Calculated properties

orthorhombic Sc7As2Te2 [Imm2, no. 44], (010) surface plane by RPBE => RPBE E_ads(H2O, molecular) -0.85 eV